Computed values

TASK gives As2TeSeBr2 (Pm, No. 6) a computed bandgap energy of 1.26 eV.

HSE06 hybrid DFT predicts that NbWMoSe6 (Cm, No. 8) has a density of states within about 0.2 eV of the Fermi energy of 0.324 states/eV per atom.

DFT (PBEsol) predicts that Hf3TaAl2C2 (P3m1, No. 156) has a computed bandgap energy of 0.00 eV.

MS-PBEl gives magnetite (Fe3O4) (Fd-3m, No. 227) a magnetization M of 0.57 Bohr magnetons per atom. In experiments on Fe3O4 (Fd-3m), the saturation moment per atom is 0.586 μB (magnetite, 0 K).

r2SCAN meta-GGA predicts that LaAlO (P4/nmm) (+2% biaxial strain in the (001) plane) has a cell volume per atom of 23.2 Å³/atom.

r2SCAN meta-GGA gives Sr2HfNiO6 (P4/mmm, No. 123) (under biaxial strain of -2.25% in the (110) plane) (remark: doubtful) an energy difference ΔE with respect to the unstrained lattice of 13.79 meV/atom.

MACE-MPA-0 (machine-learned potential) gives Mo3Co3Pt2 (Pmm2, No. 25) a ΔEf of 0.06 eV/atom.

r2SCAN meta-GGA predicts that In3Ga3PSb5 (Pmm2, No. 25) (under biaxial strain of -2.4% in the (001) plane) has a unit-cell parameter a of 5.420 Å, a b-axis length of 5.470 Å, a unit cell dimension c of 10.01 Å, a crystallographic density Dx of 6.675 g/cm³, a mean nearest-neighbour (NN) spacing of 2.780 Å and a smallest first-neighbour distance of antimony of 2.613 Å.